According to HSE06, Zn3Hg2MgS6 [P3m1, trigonal] has a mean atomic volume of 22 Å^3/atom.